Task: estimate the DFT-PBEsol result for Sb_Hf (4-fold site) in monoclinic ordered Hf0.5Zr0.5S1.5Te0.5 (P2/m) (1/4 substitution) (remark: doubtful).
Answer: net magnetic moment of the simulation cell (spin only) 0.000 μB and highest spin moment of any atom 0.000 μB

Q: What does DFT-HSE06 give for tetragonal Sr2MnO3F (P4/nmm) (remark: not the ground state; doubtful)?
A: The theoretical E_gap is 1.13 eV.

Q: What does r2SCAN+SOC give for Pt_Au in orthorhombic Sr4AuZn3 (Pmm2) (1/4 substitution)?
A: The N(E) within ~0.4 eV of E_F is 0.717 states/eV per atom.

Q: What does DFT-PBEsol give for a (10-10) slab of rhombohedral MnPdS2 (R-3m) (3.6 Å thin film)?
A: The work function is 5.16 eV.

Q: What does DFT-PBEsol give for Li_Nb in tetragonal NbRh (P4/mmm) (1/16 substitution)?
A: The N(E) within ~0.4 eV of E_F is 0.845 states/eV per atom.

Q: What does DFT (LDA) give for Pb substituting for Li (site 2 of 3) in Li3NbO4 (P2/c) (1 in 12) (remark: doubtful: it includes the strain energy of another functional's geometry)?
A: The energy of substitution is 6.31 eV.

Q: What does DFT (LDA) give for a (110) film of MnFe2PdNi2 (about 7 Å thick (on the ordered crystal's own axes))?
A: The work function is 4.58 eV.

Task: estimate the DFT (LDA) result for orthorhombic ordered CdPtSi0.5Ge0.5 (Pmc21) (remark: doubtful: it includes the strain energy of another functional's geometry).
Answer: formation energy -0.36 eV/atom

Q: What does DFT-r2SCAN give for the (110) surface of RuRh2Ga3 (P4/mmm) (8.5 Å film)?
A: The N(E) within ~0.2 eV of E_F is 0.506 states/eV per atom.

Task: estimate the DFT-PBEsol result for neutral Ga_Sc (next to 2 Au and 5 Ga) in orthorhombic Sc4AuGa3 (Pmm2) (32-atom simulation cell).
Answer: N(E) within ~0.4 eV of E_F 0.783 states/eV per atom

Task: estimate the DFT-HSE06 result for Cu_Co in cubic V6RuCo (Pm-3) (1/4 substitution).
Answer: energy of substitution 0.33 eV

Q: What does TM give for trigonal Ca2Pd6As3 (P31m)?
A: The N(E) within ~0.4 eV of E_F is 0.357 states/eV per atom.

Task: estimate the r2SCAN+rVV10 result for tetragonal ordered Ta0.5Nb0.5W3 (P4/mmm).
Answer: N(E) within ~0.4 eV of E_F 0.384 states/eV per atom

Task: estimate the HISS result for a (101) slab of tetragonal Tl2MnCl2Br4 (I4/mmm) (22.8 Å thin film).
Answer: CBM depth below vacuum 6.35 eV

Task: estimate the DFT-PBEsol result for monoclinic MgGa5 (C2/m).
Answer: closest atom–atom distance 2.824 Å

Task: estimate the PET-OMat-S (machine-learned potential) result for CaMgSb (I4/mmm).
Answer: formation energy -0.71 eV/atom